DFT results

[r2SCAN] amorphous InGaZnO4 of low density (5.53 g/cm³), O atom (bonded to 2 Ga and 1 Zn; 2.81 Å from the defect) at interstitial H (charge -1; as H on metal; nearest metals Zn at 1.8 Å, In at 1.9 Å, Ga at 2.6 Å, Zn at 2.7 Å and Ga at 3.4 Å) (remark: such values missed their lab check; a learned potential made the glass; usually not the lowest form at this charge): electric quadrupole coupling constant C_Q of the O-17 nucleus = 4.21 MHz, EFG asymmetry parameter η = 0.51